Calculated properties

Task: estimate the optPBE-vdW result for the point defect Al_Cr in AlB2-type CrB2 [P6/mmm, No. 191] (x_Al = 25%).
Answer: near-Fermi-level density of states (DOS, window half-width ≈ 0.4 eV) 0.477 states/eV per atom, spin polarization P close to the Fermi level 26.85 %, total spin moment per cell 3.791 μB and maximum site-projected spin moment 1.291 μB

Task: estimate the r²SCAN+SOC result for the (100) surface of PtPd6Au2 [C2/m, No. 12] (8.3 Å slab).
Answer: WF 5.03 eV

Task: estimate the GAM result for the point defect In_Sn in SrSnGe [P3m1, No. 156] (1 in every 9 substituted) (remark: doubtful).
Answer: substitution energy E_sub 0.17 eV

Q: What does r²SCAN give for the neutral point defect v_Ti in TiIn3 [I4/mmm, No. 139] (36-atom host supercell)?
A: The mean outward NN displacement Δr around the defect is -0.031 Å and the maximum atomic displacement in the host lattice is 0.126 Å.

Q: What does PET-OMat-S (machine-learned potential) give for Mg3Zn3S5Se [Cm] (remark: without LO-TO splitting)?
A: The highest phonon wavenumber at q = 0 (without LO–TO splitting) is 342 cm^-1.

Task: estimate the r²SCAN+D3(BJ) result for Al2Sn2Si2O11 [P-1, No. 2].
Answer: formation energy from the elements -2.54 eV atom⁻¹

Q: What does HSE give for a (101)-oriented slab of ScAgAs2 (with a thickness of about 11 Å, orientation given in the ordered crystal's own axes)?
A: The calculated energy gap is 0.00 eV.

Task: estimate the GGA-PBEsol result for TaCuGe [Pnma, No. 62].
Answer: bulk elastic modulus 191 GPa

Q: What does DD-r²SCANH give for Cl substituting for N in CuBC4N4 [P-43m] (1 in 16)?
A: The calculated largest E_g near the Fermi energy is 4.973 eV, the calculated HOMO-LUMO energy gap ΔE_HL is 4.973 eV, the total spin moment per cell is 2 μB and the maximum site-projected spin moment is 0.895 μB.

Q: What does r²SCAN+rVV10 give for Ti2Co3NiSiGe3 [P1]?
A: The mean atomic volume is 13.3 A^3/atom.

Task: estimate the PET-OMat-S (machine-learned potential) result for the point defect Ir_Cr in cubic Laves phase TaCr2 (1 in every 16 substituted).
Answer: substitution energy E_sub -0.54 eV

Task: estimate the PBEsol+DMFT result for Co4Ga3Ge [P4/mmm, No. 123].
Answer: highest long-lived on-site d-electron moment in the paramagnetic (PM) phase 0.310 μB and largest instantaneous d-shell magnetic moment 1.375 μB

Q: What does GGA-PBEsol give for Br substituting for O in antiperovskite Ca3SnO [Pm-3m] (1 in 8) (remark: doubtful)?
A: The substitution energy E_sub is 4.98 eV.

Task: estimate the rev-vdW-DF2 result for Bi4STe4Se [Cm].
Answer: calculated energy gap 0.28 eV

Q: What does r²SCAN+D3(BJ)-ATM give for the point defect Ru_Cu in stannite Cu2ZnSnSe4 (1 in every 8 substituted) (remark: doubtful: the moment doesn't fit the electron count, so bands are partly filled on this k-mesh)?
A: The total spin moment per cell is 2.844 μB and the maximum site-projected spin moment is 1.862 μB.

Q: What does LDA give for a nanosheet of WO2F2 [Cc, No. 9] (1L nanosheet)?
A: The calculated energy gap is 2.16 eV.

Q: What does HSE give for the (100) surface of K2CaBr4 [C2/m] (12.2 Å film)?
A: The ionization potential (IP) is 6.95 eV.

Task: estimate the CHGNet 0.3.0 (machine-learned potential) result for the (100) surface of SmNi2Ge2 [I4/mmm, No. 139] (4.1 Å slab).
Answer: surface formation energy 0.84 J m⁻²

Q: What does r²SCAN give for the neutral point defect Nb_Ta in TaNb2Mo3 [Pmma, No. 51] (24-atom host supercell)?
A: The mean outward NN displacement Δr around the defect is -0.003 Å and the maximum atomic displacement in the host lattice is 0.010 Å.

Q: What does GGA-PBEsol give for KTl2Br3 [Immm, No. 71]?
A: The calculated energy gap is 2.66 eV.

Task: estimate the LDA result for the (11-20) surface of MgBeZnTe3 [P3m1, No. 156] (10.6 Å slab).
Answer: calculated lowest direct bandgap 2.039 eV

Task: estimate the GGA-PBEsol result for the neutral point defect v_Ti (site 3 of 4) in Ti3Se5 [P-1, No. 2] (in the titanium-rich limit, using a cell of 32 atoms).
Answer: energy of formation 3.70 eV

Q: What does MACE-MPA-0 (machine-learned potential) give for Zr4TiZn [P4/mmm, No. 123] (remark: doubtful: it relaxed to a cell whose proportions differ from the given one's by over 8%; without LO-TO splitting)?
A: The highest phonon wavenumber at q = 0 (without LO–TO splitting) is 176 cm^-1.

Task: estimate the GGA-PBEsol result for SrLaPd2As2 [P-3m1, No. 164] (remark: doubtful).
Answer: near-Fermi-level density of states (DOS, window half-width ≈ 0.4 eV) 0.351 states/eV per atom